Calculated properties

Within optB88-vdW, a (11-20)-oriented FeCoNi₂ surface (P-3m1, #164) (d_slab = 4.9 Å) is found to have a work function of 4.24 eV.

a (10-11)-oriented LaAg₈Te₆ surface (R-3, #148) (d_slab = 12.6 Å) was studied in HISS, where its density of states within about 0.2 eV of the Fermi level equals 0.285 states/eV per atom.

Within TASK, a (100)-oriented CsHgBrI₂ surface (P2₁/m, #11) (d_slab = 7.8 Å) is found to have an electron affinity of 2.91 eV.

Within PET-OMat-S (machine-learned potential), Fe6CoPt (P4/mmm) is found to have an elastic constant C44 of 108.5 GPa and a Poisson's ratio (Hill average) of 0.312.

a (110)-oriented PtPdCu₂ surface (Fm-3m, #225) (d_slab = 4.2 Å) was studied in r2SCAN+SOC, where its surface energy equals 1.70 J/m².

a (010)-oriented Pb₅CdSe₆ surface (C2/m, #12) (d_slab = 12.8 Å) was studied in DFT-PBEsol, where its electron affinity equals 3.78 eV.

A sheet of YFBr2 (Immm) (1 layer) was studied in HSE06+D3, where its electron affinity equals 3.25 eV.

Within DFT-r2SCAN, neutral C at an interstitial site (Cᵢ) in Ni₃Fe (Cm, #8) (32-site supercell, μ_Ni at the Ni-rich limit) is found to have a formation energy of 1.24 eV.